- ordered Cu5Al0.5In0.5 (space group P-62m, No. 189): r²SCAN a-axis length 4.509 Å, unit cell dimension c 8.502 Å, crystal density 8.621 g/cc, avg. NN distance r_NN 2.557 Å
- Ir3Sn4 (space group C2/m): GGA-PBEsol a-axis length 12.47 Å, b lattice parameter 4.175 Å, unit cell dimension c 5.542 Å, crystal density 12.59 g/cc, avg. NN distance r_NN 2.664 Å, conventional unit cell angle β 106.0 °